| crystal | space group | method | result | observed |
|---|---|---|---|---|
| BaZnF4 | Cmc21 | r²SCAN | ε∞ 2.43 | - |
| Bi3In5Se12 | Ia-3d | HSE06+D3 | ε∞ 10.61; lowest zone-centre optical mode frequency -22 1/cm; highest zone-centre phonon wavenumber with the longitudinal-optical (LO) correction 268 1/cm | - |
| Ca3MoO6 | P21/c | r²SCANh | ε∞ 4.16; lowest zone-centre optical mode frequency 86 1/cm; highest zone-centre phonon wavenumber with the longitudinal-optical (LO) correction 799 1/cm | - |
| ZnS | R3m | B3LYP | ε∞ 5.17; lowest zone-centre optical mode frequency 51 1/cm; highest zone-centre phonon wavenumber with the longitudinal-optical (LO) correction 334 1/cm | ZnS (ZnS type): electronic permittivity 5.07 |
| CaVO2 | R-3m | HSE06, on the structure from r²SCAN+U | ε∞ 4.45 | - |
| zircon-type TbCrO4 | - | HSE06 | ε∞ 4.02; lowest zone-centre optical mode frequency 101 1/cm; highest zone-centre phonon wavenumber with the longitudinal-optical (LO) correction 962 1/cm; static birefringence 1.21; lowest polar phonon frequency 112 1/cm | - |
| zircon-type HfSiO4 | - | HSE06 | ε∞ 3.53; lowest zone-centre optical mode frequency 150 1/cm; highest zone-centre phonon wavenumber with the longitudinal-optical (LO) correction 1118 1/cm; mean polar phonon frequency 287 1/cm | HfSiO4 (phase not stated): electronic permittivity 3.8 |
| rutile-type ZrO2 | - | r²SCAN | ε∞ 4.67; lowest zone-centre optical mode frequency 119 1/cm; highest zone-centre phonon wavenumber with the longitudinal-optical (LO) correction 778 1/cm; mean polar phonon frequency 234 1/cm | ZrO2 (phase not stated): electronic permittivity 4.8 (refractive index squared) |
| palmierite-type Ba3V2O8 | - | r²SCAN | ε∞ 3.68; lowest zone-centre optical mode frequency 41 1/cm; highest zone-centre phonon wavenumber with the longitudinal-optical (LO) correction 934 1/cm | - |
| LiNbO2 | P63/mmc | r²SCANh | ε∞ 8.08; lowest zone-centre optical mode frequency 72 1/cm; highest zone-centre phonon wavenumber with the longitudinal-optical (LO) correction 748 1/cm | - |
| LiHgI3 | Cmc21 | r²SCAN | ε∞ 4.73 | - |
| ilmenite-type MgGeO3 | R-3 | r²SCAN | ε∞ 3.38; frequency of the lowest-lying optical mode 204 1/cm; highest zone-centre phonon wavenumber with the longitudinal-optical (LO) correction 758 1/cm | - |
| orthorhombic CaTiO3 | Pnma | r²SCAN | ε∞ 5.63 | electronic permittivity 6.3 (perovskite) |
| SrNb2O6 | P21/c | r²SCANh | ε∞ 4.46; lowest zone-centre optical mode frequency 83 1/cm; highest zone-centre phonon wavenumber with the longitudinal-optical (LO) correction 908 1/cm | - |
| SrZn2O3 | Immm | r²SCAN | ε∞ 4.14; lowest zone-centre optical mode frequency 96 1/cm; highest zone-centre phonon wavenumber with the longitudinal-optical (LO) correction 647 1/cm; mean polar phonon frequency 165 1/cm | - |
| Ba4Ta2O9 | P-3c1 | r²SCAN | ε∞ 3.80; lowest zone-centre optical mode frequency 38 1/cm; highest zone-centre phonon wavenumber with the longitudinal-optical (LO) correction 744 1/cm | - |